Simulation summary

rev-vdW-DF2 predicts that SiClF₃* on Si-terminated HfSi(210) (cell axes b < c < a) (remark: this method missed its lab check) has an adsorption energy (negative if bound) of -0.44 eV and a formation energy (against HF(g), SiH4(g), HCl(g) and H2(g)) of -5.08 eV. ωB97X-D3(BJ) predicts that the activated complex through which GeH₄ and SiCl₄ exchange ligands in the gas phase to form GeH₃Cl and SiHCl₃ (singlet path) has a Ge-H distance (breaking bond) of 1.80 Å, a Ge-H Mayer bond order (breaking bond) of 0.37, a Si-Cl distance (breaking bond) of 2.21 Å, a Si-Cl Mayer bond order (breaking bond) of 0.81, a Ge-Cl distance (forming bond) of 2.46 Å and a Ge-Cl Mayer bond order (forming bond) of 0.47. GGA-PBEsol gives the band of the scissor of BH2 bonded to Si and Sn (one mode per cell) at the reacting site after the step BH3(g) → BH2* + H* (at the two atoms of one dimer (bare Si and bare Sn)) on clean 2×1-reconstructed Si(001) surface (2.4 nm² cell) (remark: not checked against measurements; the product may have lower forms) an infrared intensity (per cell, field normal to the surface) of 7.1 km/mol. TASK predicts that an O vacancy with added H near the interface of SiO2 on Si(001) (0.3 Å into the Si from interface 1) (remark: one site in one model; its depth differs with its charge; the same calculation in HSE06 missed its lab check) has a transition level above valence band of Si (+1/0) of 0.52 eV and a transition level above valence band of Si (0/-1) of 0.96 eV. HISS + one-dimensional multiphonon theory with HSE06 coupling gives N at an interstitial site in bixbyite indium oxide [Ia-3, No. 206] (net spin 1 μB at charge +4 and 0 μB at charge +3, in a metastable form at charge +3) (remark: the same atoms are lower as another defect; near or past the s-wave limit, so it only shows fast capture; such values missed their lab check badly, and real capture can be far faster) a direct multiphonon capture cross-section at 300 K (electron capture at charge +4) of 1.5e-13 cm². RPBE//rev-vdW-DF2 gives Pt(cod)* ⟶ Pt(cyclo[CH₂CH₂CHCHCH₂CHCHCH])* + H* over platinum(111) (cod: 1,5-cyclooctadiene) (remark: this method puts whole depositions too far uphill) a reaction energy (each species adsorbed separately) of 0.87 eV. r²SCAN predicts that polar orthorhombic (Pca21) ZrO2 ((011) film at -1% biaxial strain, uniform polarization reversal with the polar and spacer layers swapping roles) (remark: the same calculation in r2SCAN+rVV10 missed its lab check; real films switch at far lower fields) has an intrinsic coercive field from the path's steepest slope (forward) of 9.7 MV/cm and an intrinsic coercive field from the path's steepest slope (backward) of 9.7 MV/cm. HSE06 at r²SCAN's lattice gives F at an interstitial site adjacent to F at an interstitial site in GaN (gallium nitride) (charge -1, Cs symmetry, local vibrational mode: the 3rd highest of 4 found about its light atoms, shared by the defect's F and F, in a phonon gap) (remark: its lab check passed, but had no case like this) a harmonic wavenumber of 417 cm-1. one-shot HSE06 on r²SCAN+rVV10 orbitals and geometries gives a vacuum-separated HfO₂ (001) slab containing 6 cation planes and constructed from the tetragonal structure (space group P42/nmc) (indexed on a 3.6 × 3.6 × 5.2 Å cell, with 1 × (O replaced by NH) on each face per 25 Å² cell) (remark: not checked against measurements; the bare film is only metastable; it may have no barrier to the lower form; only metastable) an energy change from the bare film (per O replaced by NH, taking up NH3 and giving off H2O, negative if favorable) of 0.961 eV. ωB97M-V/C-PCM//B3LYP-D4 gives the aqueous cleavage of the Sn-O bond of Sn(CH3)(OH)2-OSn(OH)2CH3 (a cluster model of a tin-oxo resist) by acetic acid (3 further explicit waters, etchant at 1 mol/L, a path on which the metal first binds the new group) (remark: this method missed its lab check; rough, as its top isn't a saddle; the metal has fewer neighbors than in many solids, so may react far more easily than its film; the metal may hold too few waters; ωB97M-V's barriers on metals are below measured ones; forms with a further bridge, which can be much lower, were left out) a Gibbs energy barrier at 25 °C (largest rise from the reactants or any minimum reached first) of 40.0 kJ/mol and a log10 of the Eyring rate per bond in s⁻¹ (25 °C, 1 mol/L of etchant) of 5.8. DD-RSH-CAM predicts that Sc-site Au in ordered Sc₀.₁₂₅Al₀.₈₇₅N [Cm, No. 8] (an ordered alloy) (remark: a further charge may be stable) has a lowest stable charge of -2 e. r²SCAN+rVV10 predicts that Ca-alloyed SrTiO₃ perovskite with 1 Ca on the Sr sublattice per 8 formula units (stress-free, space group P1, pseudocubic axes a ≤ b ≤ c) (remark: not checked against measurements; the perovskite cell's tilts and polarity may come from its cation order) has a mean bond angle at the anions that join octahedra of 169.6 degrees.